Calculations on InMnPd$_{2}$(111) (Fm$\bar{3}$m) with r²SCAN yield a specific surface energy of 1.4 J/m². Calculations on Ir$_{4}$Fe$_{2}$V$_{3}$Mg$_{2}$Li (P$\bar{3}$m1) with r²SCAN yield a V/N of 13 Å3/atom. Calculations on Cu$_{3}$BiCs$_{2}$S$_{4}$ (P2$_{1}$/m) with r2SCANh yield a V/N of 27 Å3/atom. With r2SCAN+rVV10, we obtain for CrBi$_{2}$SbS$_{6}$ (P2$_{1}$/m) a formation energy of -0.5 eV per atom. When B2O3 (amorphous) is measured, the density is 1.84 g/cm³ (glass, relative density). With r2SCANh, we obtain for boron trioxide (B$_{2}$O$_{3}$) (P3$_{2}$) a calculated minimum direct energy gap of 10.25 eV, a ρ$_{calc}$ of 3.20 g/cc and an energy relative to competing phases of 46 meV/atom. Calculations on Zn$_{3}$Mn$_{4}$Hf$_{2}$C$_{3}$ (C2/c) with r²SCAN yield a largest local moment of 2.63 μB, a saturation magnetization of 0.00 T, an absolute value of the spin polarization at E$_{F}$ of 0.00 % and an energy of the lowest non-ferromagnetic order relative to the ferromagnetic state of -42 meV per magnetic atom. Calculations on Ni$_{2}$ZnGeO$_{5}$ (P2$_{1}$/m) with r2SCAN+U yield a largest local moment of 1.68 μB, a saturation magnetization of 0.00 T and an energy of the lowest non-ferromagnetic order relative to the ferromagnetic state of -53 meV per magnetic atom. With r2SCAN+U, we obtain for TiGeO$_{2}$ (Pmm2) a net magnetic moment μ of 0.0 μ_B/atom.